Computed values

According to DFT-PBEsol, AgCu3 (space group No. 74) has a cell volume per atom of 13 Å³/atom.

At the DFT-r2SCAN level, the (11-20) CaCuSb surface (space group No. 194) (film thickness 6.6 Å) shows a valence band maximum below the vacuum level of 4.3 eV.

According to DFT-PBEsol, sodium replacing gadolinium in hexagonal Gd2O3 (25% Na doping) has an a of 3.806 angstrom, a cell length c of 5.235 angstrom, a ⟨d_NN⟩ (dopant site, 7-fold coordination) of 2.384 angstrom and a relative variation of the volume per atom of -5.175 %.

According to DFT (LDA), the (100) La2SbTe3 surface (space group No. 129) (film thickness 6.6 Å) has a calculated VBM–CBM gap of 0.0 eV.

According to DFT-HSE06, a neutral vacancy on the rhodium sublattice in SrRh4Si3 (space group No. 123) (32-atom supercell, elemental reference states) (remark: doubtful: it includes the strain energy of another functional's geometry) has a formation energy E_f of 3.1 eV.

According to DFT-HSE06, the (010) surface of CsRbTlBi (space group Imm2) (9.4 Å film) has an EA of 2.1 eV.

At the DFT-HSE06 level, ZnVO3 (space group No. 63) shows a maximum local spin moment of 0.788 μ_B and a hole conductivity effective mass (directional harmonic mean) of 4.975 m0.

According to rVV10, a sheet of USb2O6 (space group C2/m) (1 layer) has a valence band maximum below the vacuum level of 6.4 eV.